DFT (r2SCAN) run on KFeGeO4 (P6_3) finished: net magnetization = 0.0 Bohr magnetons per atom
DFT (r2SCAN) run on NaCu3TiS4 (P-43m) finished: net magnetization = 0.0 Bohr magnetons per atom
r2SCAN+rVV10 run on CaLa2Si2 (P4/mbm) finished: net magnetization = 0.0 Bohr magnetons per atom
DFT-PBE run on PbHfO3 (R-3c) finished: net magnetization = 0.0 Bohr magnetons per atom